With scalar-relativistic r²SCAN, we obtain for the nickel–lead neutral-atom pair in isolation (in the lowest electronic state located) a HOMO eigenvalue at an interatomic distance of 1.4 Å of -4.31 eV, a HOMO eigenvalue at an interatomic distance of 1.5 Å of -4.05 eV, a HOMO eigenvalue at an interatomic distance of 1.6 Å of -4.28 eV, a HOMO eigenvalue at an interatomic distance of 1.8 Å of -4.58 eV, a HOMO eigenvalue at an interatomic distance of 2 Å of -4.31 eV and a HOMO eigenvalue at an interatomic distance of 2.2 Å of -4.29 eV.